DFT results

At the PBE level, O2PbSTi [P4mm, No. 99] (under 5 GPa) shows a calculated Eg^dir of 1.437 eV.